formula & symmetry & theory & result \\
\hline
ordered AgGa₀.₅Al₀.₅S₂ & I4̄, no. 82 & DFT-r2SCAN & ε_misfit on Ge(001) (best match with symmetry retained) 1.2 %; minimum coincidence cell area A_min on Ge(001) (misfit ≤ 2%) 32 Å²; misfit strain ε on Ge(001) (optimal simple match with symmetry preserved) 1.25 %; strain ε at the optimal simple lattice match with Ge(001) 1.2 % \\
NaCa₄B₃N₆ & Im3̄m, no. 229 & DFT-r2SCAN & ε_misfit on Ge(001) (best match with symmetry retained) 11.1 %; minimum coincidence cell area A_min on Ge(001) (misfit ≤ 2%) 209 Å²; misfit strain ε on Ge(001) (optimal simple match with symmetry preserved) 11.1 %; strain ε at the optimal simple lattice match with Ge(001) 11.1 % \\
AgCuInGaTe4 & I-4 & DFT-r2SCAN & ε_misfit on Ge(001) (best match with symmetry retained) 9.8 %; minimum coincidence cell area A_min on Ge(001) (misfit ≤ 2%) 80 Å²; misfit strain ε on Ge(001) (optimal simple match with symmetry preserved) 9.84 %; strain ε at the optimal simple lattice match with Ge(001) 9.8 % \\
ordered AgIn₀.₅Ga₀.₅S₂ & I4̄, no. 82 & DFT-r2SCAN & ε_misfit on Ge(001) (best match with symmetry retained) 2.6 %; misfit strain ε on Ge(001) (optimal simple match with symmetry preserved) 2.58 %; strain ε at the optimal simple lattice match with Ge(001) 2.6 % \\
Ruddlesden-Popper Ba₂ZrO₄ & - & DFT-r2SCAN & ε_misfit on Ge(001) (best match with symmetry retained) 4.4 %; minimum coincidence cell area A_min on Ge(001) (misfit ≤ 2%) 145 Å²; misfit strain ε on Ge(001) (optimal simple match with symmetry preserved) 4.4 %; strain ε at the optimal simple lattice match with Ge(001) 4.4 % \\
Ba₈Zr₃Sb₄O₂₄ & I4/mmm, no. 139 & DFT-r2SCAN & ε_misfit on Ge(001) (best match with symmetry retained) 3.1 %; misfit strain ε on Ge(001) (optimal simple match with symmetry preserved) 3.1 %; strain ε at the optimal simple lattice match with Ge(001) 3.1 % \\